fluorinated wurtzite ZnO(10-10) with 11.9 F/nm², reaction Zn(acac)* + F* → Zn vacancy + ZnF(acac)(g) at a top Zn atom (originally bonded to 4 F and 1 O), 1.34 nm^2 surface supercell; ωB97M-V//r2SCAN+rVV10 (remark: not checked against measurements; the surface is metastable, as it has a lower form); desorption energy (E_des) of the etch product: 2.94 eV
clean RuAl(110) surface, Si atom (in Cl2Si; bonded to 2 Cl, and to 2 Ru of the surface) of reacted Si2Cl6 (split into Cl3Si2 (on Ru) and 3 × Cl (on Al and Ru)), areal coverage of 1.00 per square nanometer; r2SCAN ΔSCF on r2SCAN+rVV10 geometries (remark: its lab check passed, but had no case like this; other products may be lower); Si 2p3/2 BE (vs. EF, one-point calibration to experiment): 100.67 eV
amorphous InGaZnO4 (cooled at 270 K/ps), In atom (bonded to 5 O; 3.78 Å from the defect) at an O vacancy holding two H (charge +2; as one H on metal and a hydroxyl; the missing O was bonded to 1 In, 1 Ga and 2 Zn; nearest metals Ga at 1.8 Å, Zn at 2.1 Å, In at 2.3 Å, Zn at 2.5 Å and Zn at 3.3 Å); HSE06 on r2SCAN geometries (remark: such values missed their lab check, which had only other elements; a learned potential made the glass); C_Q (e²qQ/h) of ¹¹⁵In: -207 MHz
OH on Rh(111) with 6.0 preadsorbed Cl atoms per nm², cell cross-section 1.01 nm^2; RPBE//rev-vdW-DF2 (remark: the same calculation in rev-vdW-DF2 missed its lab check on clean surfaces); formation energy with H2O(g) and H2(g) as reference states: 0.78 eV; coverage-induced change in adsorption energy from the clean surface (positive if weaker): 0.25 eV
electron-induced dipolar dissociation of gaseous GaF2Cl into Cl⁻ and GaF2⁺; CCSD(T)//ωB97X-D3(BJ) (remark: not checked against measurements); thermochemical threshold at 0 K: 9.88 eV
hydroxylated monoclinic HfO2(001) slab carrying 7.6 bridging OH groups per square nanometer, band of the bend of OH bonded to two Hf (the 3rd highest in wavenumber of 5 such; 4 modes per cell) at the reacting site after the step O-H* + HfCl4 → O-HfCl3* + HCl, supercell cross-section 1.1 nm²; PBEsol (remark: not checked against measurements; the product may have lower forms; rough, from few k-points); integrated IR absorption intensity per cell, summed over both in-plane polarisations: 940 km/mol
the reaction SiClCH2CHCH2* → CH2CHCH2* + SiCl* on Si-terminated IrSi(011) (axes b < a < c); harmonic transition-state theory on rev-vdW-DF2 (remark: this method missed its lab check on barriers; no saddle was found on the path); log10 of the rate constant of the forward reaction in s⁻¹ at 200 °C: 5.0; log10 of the rate constant of the forward reaction in s⁻¹ at 300 °C: 6.9; log10 of the rate constant of the forward reaction in s⁻¹ at 400 °C: 8.3; log10 of the reverse rate constant in s⁻¹ at 300 °C, per site at unit coverages: 8.1
orthorhombic CrB4 (space group #71), structure optimized with r2SCAN, axes chosen so that c > b > a; LAK + Boltzmann transport with a constant mean free path (remark: the same calculation in r2SCAN missed its lab check; the lattice has imaginary phonons at 295 K in one or more functionals; so anisotropic that a polycrystal's value can lie far from the mean); low-field ordinary Hall constant at 295 K for a field applied along the a direction (positive if hole-like): 7.93 ×10⁻¹⁰ m³/C; ordinary Hall effect (OHE) coefficient in a weak b-axis magnetic field at 295 K (negative for electrons): -9.35 ×10⁻¹⁰ m³/C; RH (ordinary, B → 0, B ∥ c, T = 295 K, negative if electron-like): -23.4 ×10⁻¹⁰ m³/C; low-field ordinary Hall constant at 295 K, averaged over field directions (positive if hole-like): -8.28 ×10⁻¹⁰ m³/C
two-atom system of uncharged Co and Mo in free space, zero of energy at infinitely separated atoms, lowest electronic state obtained; scalar-relativistic Hartree-Fock (remark: not checked against measurements); potential energy of interaction with the atoms 1.2 Å apart: 43.11 eV; potential energy of interaction with the atoms 1.3 Å apart: 29.00 eV; potential energy of interaction with the atoms 1.4 Å apart: 20.83 eV; potential energy of interaction with the atoms 1.5 Å apart: 15.83 eV; potential energy of interaction with the atoms 1.6 Å apart: 12.10 eV; potential energy of interaction with the atoms 1.8 Å apart: 6.615 eV
zinc-blende SiGe, interstitial C atom, an ordered alloy, charge -1, spin 1/2, about Cs symmetry, nucleus: Ge with 1 C at 1.88 Å and 2 Si at 2.32 Å, with the most spin; PBEsol on HSE06 geometries; N↑ − N↓ in the atom's Voronoi cell: 0.308 electrons
OsCp2 adsorbed on α-cristobalite SiO2(101) with 4.9 single silanols per nm², coverage 0.61 per nm², intact; r2SCAN+rVV10 (remark: this method missed its lab check); adsorption energy, negative when adsorption is favourable: -0.85 eV
amorphous mixed oxide of indium, gallium and zinc in the atomic proportions 4:1:1, O atom (bonded to 1 In and 2 Ga at 1.84 to 2.22 Å), undefected host, quenched structure no. 2; r2SCAN with semicore states (remark: such values missed their lab check; a learned potential made the glass); C_Q(¹⁷O): 4.18 MHz